Simulation summary

1. monoclinic SrGeO3(10-1)/orthorhombic GeS(100) stack: r2SCAN+rVV10 with HSE06 band edges VBM of the film relative to the substrate -3.67 eV, CBM of the film relative to the substrate -0.0916 eV
2. cubic CaS(100)/trigonal CaCd2Sb2(0001) stack: r2SCAN+rVV10 with HSE06 band edges VBM of the film relative to the substrate -2.31 eV, CBM of the film relative to the substrate 0.504 eV
3. zircon-type TaBO4(100)/monoclinic MnPS3(001) stack: r2SCAN+rVV10 with HSE06 band edges VBM of the film relative to the substrate -2.60 eV, CBM of the film relative to the substrate -0.295 eV
4. rhombohedral CaCO3(10-11)/orthorhombic BiNbO4(100) stack: r2SCAN+rVV10 with HSE06 band edges VBM of the film relative to the substrate -0.103 eV, CBM of the film relative to the substrate 2.89 eV